First-principles data

scalar-relativistic r²SCAN predicts that a two-atom system of uncharged Rh and Pt in free space (energetically lowest electronic state obtained) has an energy of the next electron configuration found above the lowest (2 Å apart) of 0.48 eV and an energy of the next electron configuration found above the lowest (2.2 Å apart) of 0.21 eV.

ωB97X-D3(BJ) predicts that gaseous GeMe3I⁺ (doublet, cation of: iodotrimethylgermane) has a Hirshfeld charge on the Ge atom of 0.47 e, a Hirshfeld charge on each methyl ligand of 0.03 e, a Hirshfeld charge on the I atom of 0.43 e, a Hirshfeld spin population on the Ge atom of 0.01, a Hirshfeld spin population on each methyl ligand of 0 and a Hirshfeld spin population on the I atom of 0.95.

LAK predicts that hexagonal YPdPb (P-62m, #189) (r2SCAN lattice parameters and atomic positions) has a mean Fermi velocity of 5.28 ×10⁵ m/s.

HSE06 on r²SCAN geometries gives an O atom (bonded to 1 Ga and 3 Zn; 3.05 Å from the defect) at an O vacancy (charge 0; the missing O was bonded to 4 Zn; nearest metals Zn at 1.7 Å, Zn at 1.9 Å, Zn at 1.9 Å, Zn at 3.0 Å and In at 3.4 Å) in amorphous oxide with a metal composition of In:Ga:Zn = 1:1:4 (remark: such values missed their lab check; a learned potential made the glass) a quadrupole coupling C_Q of ¹⁷O of -1.60 MHz.

rev-vdW-DF2 predicts that AlH(CH3) adsorbed on Al-terminated Al3Ti(110) has a net Bader charge on the adsorbate of -0.55 e, a work function change on adsorption (one adsorbate per 1.4 nm²) of -0.01 eV and a highest harmonic wavenumber of the adsorbate of 3009 cm-1.

HSE06-D3(BJ)//r²SCAN+rVV10 predicts that the reaction O-H* + Ru(EtCp)2 → O-Ru(EtCp)* + EtCpH (Ru(EtCp)2 = bis(ethylcyclopentadienyl)ruthenium) at a full inhibitor layer of (dimethylamino)trimethylsilane (bound by SiMe3(NMe2) + H* → SiC3H9* + C2H7N; 2.5 per nm²) on OH-terminated α-cristobalite SiO2(101) (single silanols, 4.9 OH/nm²) (surface cell area 1.63 nm²) (remark: not checked against measurements; a higher saddle may lie on the way) has a transition-state energy (relative to the separated reactants) of 3.34 eV and an activation barrier (from the adsorbed state) of 4.03 eV.

PBE0-D3(BJ)/SMD//B3LYP-D4 gives the aqueous oxidation of the Si-Sn bond of SiH2(OH)-SnH3 (a cluster model of SiGeSn) by HO2⁻ (3 further explicit waters, etchant at 1 mol/L, multistep oxidation) (remark: this method missed its lab check) a Gibbs energy of the reactant complex relative to the separated reactants (25 °C) of -17.7 kJ/mol, a Gibbs energy of the first transition state relative to the separated reactants (Si-O forms, 25 °C) of 21.6 kJ/mol, a Gibbs energy of the first intermediate relative to the separated reactants (adduct, 25 °C) of -2.8 kJ/mol, a Gibbs energy of the second transition state relative to the separated reactants (Si-Sn breaks, 25 °C) of 4.3 kJ/mol, a Gibbs energy of the second intermediate relative to the separated reactants (with the bond broken and a new group on the center, 25 °C) of -45.1 kJ/mol and a Gibbs energy of the third transition state relative to the separated reactants (Sn-O forms and O-O breaks, 25 °C) of -9.7 kJ/mol.

r²SCAN+rVV10 predicts that a surface Pt atom (bonded to 9 Pt, and to O of the adsorbate; 0.1 Å above the adsorbate-free surface's top heavy atom) beside the adsorbed product of the step MoO2Cl2 → MoO2Cl* + Cl* on Pt(111) (clean surface) (surface coverage 0.94 nm⁻²) (remark: the program warned about the relaxation's electronic state; the product may have lower forms) has a shortest bond length Pt-Pt of 2.71 Å, a longest bond length Pt-Pt of 2.94 Å and a bond length Pt-O (to the adsorbate) of 2.11 Å.

HSE06 ΔSCF on r²SCAN geometries predicts that the complex formed by an aluminum-on-gallium substitution and a native oxygen interstitial (Al_{Ga}–O_{i}) in β-gallium sesquioxide (C2/m, #12) (charge -2, on the Ga site with 6 O at 1.94 to 2.08 Å, atom: Ga with 5 O at 1.85 to 2.06 Å, 2.1 Å from the defect) (remark: such values missed their lab check, which had only other elements) has a core-level Ga 2p binding-energy shift (relative to the same site in the perfect crystal) of -1.04 eV and a core-level Ga 2p binding-energy shift (relative to the mean over Ga's sites in the perfect crystal) of -0.99 eV.

transition-state theory on r²SCAN+rVV10 gives the reaction Mo(CO)6 → Mo(CO)5* + CO on AlN(0001) with 75% of the surface Al atoms bearing NH2 and 25% bearing NH3 (lateral cell area 1.00 nm², under 10 Pa of gas) (remark: this method missed its lab check on sticking probabilities; the polar slab has an unscreened field) a Arrhenius activation energy of the reaction from the adsorbed state (250 °C) of 1.40 eV, a log10 of the prefactor of the reaction from the adsorbed state in s⁻¹ (250 °C) of 13.1, a log10 of the rate constant of the reaction from the adsorbed state in s⁻¹ (250 °C) of -0.3, a log10 of the reverse rate constant in s⁻¹ (250 °C) of 4.0 and a log10 of the reaction probability per collision (250 °C) of -13.6.

LAK on r²SCAN geometries predicts that an O atom (bonded to 1 In, 1 Ga and 2 Zn; 3.75 Å from the defect) at interstitial H (charge +1; as a hydroxyl; nearest metals Zn at 2.3 Å, Ga at 2.5 Å, In at 2.6 Å, Zn at 2.8 Å and In at 2.9 Å) in reduced-density amorphous InGaZnO4 (ρ = 5.53 g cm⁻³) (remark: such values missed their lab check; a learned potential made the glass) has a quadrupole coupling C_Q of ¹⁷O of 2.73 MHz.

PW6B95-D3(BJ)//ωB97X-D3(BJ) gives gaseous WCl4 (remark: the singlet is spin-contaminated, so the true gap may be twice this; strong spin-orbit coupling is left out) an energy of the singlet relative to the triplet of 30.3 kJ/mol.